Computed values

Crystal & Symmetry & Method & Remark & Energy relative to the Pm order with 33% unlike pairs [meV/atom] \\
\hline
monoclinic ordered Ga0.25Al0.75N & Cm, no. 8 & DFT (LDA) & doubtful: it includes the strain energy of another functional's geometry & 0.398 \\